Relaxed structures from a DFT study of the reaction HCHO* → CH2* + O* on Mo(110) precovered with 10.7 F per nm²

They can include metastable forms and reference structures, such as a clean host or a free molecule. Learned potentials proposed many of the starting structures, and made any amorphous part.

A slab (F12Mo64), relaxed in rev-vdW-DF2 with the first 32 atoms held:
76
Lattice="10.9074 0 0 -3.6358 10.2836 0 0 0 22.5" pbc="T T F"
Mo 0 0 6
Mo 2.727 0 6
Mo 5.454 0 6
Mo 8.181 0 6
Mo -0.909 2.571 6
Mo 1.818 2.571 6
Mo 4.545 2.571 6
Mo 7.272 2.571 6
Mo -1.818 5.142 6
Mo 0.909 5.142 6
Mo 3.636 5.142 6
Mo 6.363 5.142 6
Mo -2.727 7.713 6
Mo 0 7.713 6
Mo 2.727 7.713 6
Mo 5.454 7.713 6
Mo 0.909 1.285 8.226
Mo 3.636 1.285 8.226
Mo 6.363 1.285 8.226
Mo 9.089 1.285 8.226
Mo 0 3.856 8.226
Mo 2.727 3.856 8.226
Mo 5.454 3.856 8.226
Mo 8.181 3.856 8.226
Mo -0.909 6.427 8.226
Mo 1.818 6.427 8.226
Mo 4.545 6.427 8.226
Mo 7.272 6.427 8.226
Mo -1.818 8.998 8.226
Mo 0.909 8.998 8.226
Mo 3.636 8.998 8.226
Mo 6.363 8.998 8.226
Mo 1.822 2.556 10.432
Mo 0.927 5.149 10.421
Mo 6.385 5.154 10.431
Mo -2.721 7.734 10.431
Mo 0.029 7.712 10.45
Mo -0.897 10.277 10.413
Mo 4.566 10.264 10.448
Mo 5.42 0.012 10.481
Mo 10.875 0.015 10.481
Mo 4.506 2.598 10.534
Mo 7.272 2.562 10.452
Mo 9.954 2.599 10.539
Mo -1.818 5.145 10.491
Mo 3.627 5.138 10.516
Mo 2.737 7.725 10.495
Mo 5.475 7.731 10.458
Mo 0.99 1.235 12.525
Mo 6.456 1.211 12.541
Mo -1.86 8.947 12.526
Mo 0.131 3.85 12.619
Mo 5.536 3.864 12.622
Mo -0.916 6.446 12.581
Mo 4.686 6.388 12.598
Mo 7.261 6.471 12.646
Mo 3.556 8.999 12.612
Mo 1.72 6.427 12.71
Mo 0.888 9.03 12.658
Mo 6.448 9.01 12.703
Mo 3.445 1.229 12.784
Mo 8.929 1.25 12.785
Mo 2.562 3.909 12.785
Mo 8.033 3.905 12.795
F -0.064 2.24 14.034
F 5.432 2.228 14.034
F -0.926 4.902 14.093
F 2.069 8.039 14.121
F 4.688 7.99 14.085
F 4.592 4.914 14.162
F 2.904 2.578 14.334
F 8.299 2.567 14.347
F 7.485 5.331 14.343
F 0.262 10.162 14.318
F 5.946 10.247 14.307
F 2.033 5.255 14.373
